First-principles data

Zn2SnGeN4 (Pmn21)
functional: HSE06
clamped-ion dielectric permittivity ε(∞): 5.68
real part of the refractive index: 2.38
birefringence Δn: 0.065
normal-incidence reflectance below the band gap: 0.167
αe: 14.4 Å³ per formula unit

InSnMoO6 (P42nm)
functional: r²SCAN+U
remark: without LO-TO splitting
highest phonon wavenumber at q = 0 (without LO–TO splitting): 789 cm^-1

Cs3VO(CO3)(O2)2 (Cm), at 300 K
functional: r2SCAN
50% thermal conductivity accumulation frequency: 25 cm^-1
90% thermal conductivity accumulation frequency: 65 cm^-1

CsCeCuS3 (Cmcm), at 300 K
functional: r²SCAN+rVV10
lattice thermal conductivity along the a axis within a single 100 nm grain: 2.5 W/m·K
κL along b in a single 100 nm grain: 0.77 W/m·K
intragrain lattice thermal conductivity along c for a grain size of 100 nm: 2.1 W/m·K

SrCu2O3 (Cmmm)
functional: r2SCAN
coefficient of thermal expansion (CTE) in the a direction at room temperature: 8.8 ×10⁻⁶ K⁻¹
coefficient of linear thermal expansion (CLTE) parallel to b at room temperature: 2.3 ×10⁻⁶ K⁻¹
linear thermal expansion coefficient along the c axis at room temperature: 23.0 ×10⁻⁶ K⁻¹

Ba3Mo2O9 (R-3c)
functional: r2SCAN
band center of the strongest IR absorption: 749 cm^-1
integrated molar absorption coefficient of the strongest IR band: 3623 km/mol
combined IR intensity of all vibrational modes: 10745 km/mol
highest infrared-active longitudinal optical mode frequency: 843 cm^-1

LuHCl (R-3m), electrons as charge carriers
functional: r²SCAN + spin-orbit coupling
remark: The undoped crystal's own electrons and holes change the coefficient by 10 μV/K or more up to 10²¹ per cm³ at 300 K, up to 10²¹ at 600 K and up to 10²¹ at 900 K, and the second set's often at heavier doping and lower temperature too. Those values hang on the overlap, and on giving electrons and holes the same relaxation time. r2SCAN can close a real gap. HSE06 gives these bands no gap
Seebeck coefficient (1e+18 cm⁻³ doping, 600 K): -32 μV/K
Seebeck coefficient (1e+19 cm⁻³ doping, 600 K): -32 μV/K
Seebeck coefficient (1e+20 cm⁻³ doping, 600 K): -34 μV/K
Seebeck coefficient (1e+21 cm⁻³ doping, 600 K): -37 μV/K

CdZnSi2As4 (I-4)
functional: HSE06
clamped-ion dielectric permittivity ε(∞): 10.5
real part of the refractive index: 3.24
birefringence Δn: 0.013
normal-incidence reflectance below the band gap: 0.279
αe: 32.9 Å³ per formula unit